Al3InGaAs5 (space group Pm, no. 6) was studied in DFT-PBE (remark: doubtful: it includes the strain energy of another functional's geometry), where its alloy formation enthalpy from the R3m parent compounds In4GaAs5 and Al4GaAs5 equals 7.856 meV per atom.